Task: estimate the r2SCAN with HSE06 band edges result for an interstitial Pt atom in rhombohedral BaTiO3 in R3m (remark: a lower state may be missing; a further charge may be stable).
Answer: minimum stable charge q_min 1 e

Task: estimate the DD-RSH-CAM result for Y-site Rh in YAG (Y3Al5O12) (remark: the carriers may be the host's own; a charge may not be stable; a further charge may be stable).
Answer: minimum stable charge q_min -3 e